{"formula": "tau-manganese aluminum", "xc": "r2SCAN", "maximum local magnetic moment [μB]": 3.16, "saturation magnetization [T]": 0.00, "magnitude of the spin polarisation of the Fermi-level density of states [%]": 0.00, "energy of the lowest non-ferromagnetic order relative to the ferromagnetic state [meV per magnetic atom]": -47, "measured": "MnAl (L1_0, P4/mmm): saturation magnetisation = 0.704 T; MnAl (τ, P4/mmm): ordered moment = 1.94 μB (for Mn)"}
{"formula": "Ca2CuRuO6", "sg": "P21/c", "xc": "r2SCAN", "maximum local magnetic moment [μB]": 1.34, "saturation magnetization [T]": 0.00, "magnitude of the spin polarisation of the Fermi-level density of states [%]": 0.00, "energy of the lowest non-ferromagnetic order relative to the ferromagnetic state [meV per magnetic atom]": -56}
{"formula": "NiFe4Te4", "sg": "#25", "xc": "r2SCAN", "maximum local magnetic moment [μB]": 3.06, "saturation magnetization [T]": 0.00, "magnitude of the spin polarisation of the Fermi-level density of states [%]": 0.00, "energy of the lowest non-ferromagnetic order relative to the ferromagnetic state [meV per magnetic atom]": -84.6}
{"formula": "Co21Cu6Al23Si4", "sg": "#215", "xc": "r2SCAN", "remark": "the magnetic order is undecided", "maximum local magnetic moment [μB]": 0.86, "saturation magnetization [T]": 0.23, "magnitude of the spin polarisation of the Fermi-level density of states [%]": 9}